First-principles data

[BEEF-vdW] CO2-III [Cmce], at p = 2 GPa: calculated E_gap = 6.70 eV
[optPBE-vdW] FeCuO3 [R-3]: largest single-site spin moment (m_max) = 1.857 μB